Computed values

[PBEsol] Sn3GeSi2N8 in Pm, +1.5% biaxial strain in (100), no Poisson relaxation: mean electron effective mass = 0.23 electron masses
[MACE-MPA-0 (machine-learned potential)] Fe2PtNi9 in P4/mmm: volume = 11.5 Å³ per atom
[PET-OMat-S (machine-learned potential)] HfTa2TiO8 in Cmm2 (remark: without LO-TO splitting): highest zone-center phonon frequency = 697 cm⁻¹
[PW91] CdSnPBi in R3m (remark: doubtful): density of states within about 0.2 eV of the Fermi level = 0.042 states/eV per atom